Computed values

According to HSE06, ordered Mg0.75Hg0.25Se (#65) has a computed bandgap of 0.5 eV. According to r2SCANh, In3Al3NP5 (#156) (+1.5% uniaxial strain along [1-100]) (remark: doubtful) has a computed bandgap of 0.2 eV. At the HISS level, Cd4HgS3Te2 (#160) (+6.75% shear strain between [11-20] and [1-100]) shows a computed bandgap of 0.5 eV. According to r2SCAN+D3(BJ)-ATM, AgTl3As2Se2 (#115) (on the lattice of AgIn3As2Se2) has a computed bandgap of 0.0 eV. At the evGW@r2SCAN level, In2Al2N3As (C2) shows a computed bandgap of 0.9 eV. At the r2SCAN+rVV10 level, Mn2Ge (#194) (+0.5% biaxial strain in the (0001) plane) shows a computed bandgap of 0.0 eV. According to HISS, VRuNi2 (#123) has a computed bandgap of 0.0 eV. At the HSE12 level, α-Bi (+1.6% biaxial strain in the (11-20) plane, other dimensions held) shows a computed bandgap of 0.0 eV. Experimentally, unstrained Bi (R-3m) has a smallest direct gap of 0.01 eV (semimetal, gap at L point, approximate). At the HSE06 level, RuNiP (#189) shows a computed bandgap of 0.0 eV. At the HSE06 level, vacancy-ordered double perovskite Cs2GeCl6 shows a computed bandgap of 3.8 eV. At the evGW@r2SCAN level, TiRhAs (#216) (+2% uniaxial strain along [111], other dimensions held) shows a computed bandgap of 1.3 eV. At the r²SCAN level, Ca2Ag8ZnHg (P-6m2) shows a computed bandgap of 0.0 eV. At the HSE06 level, Y2AlSi2 (Immm) (+0.5% biaxial strain in the (001) plane) shows a computed bandgap of 0.0 eV. According to DD-r2SCANH, CdHgZnSe3 (#8) has a computed bandgap of 1.2 eV. According to HSEsol, HfZr3Se6Te2 (#156) (-1.5% biaxial strain in the (0001) plane) has a computed bandgap of 0.0 eV. According to GW (G0W0@PBE), NiGe2 (#225) has a computed bandgap of 0.0 eV.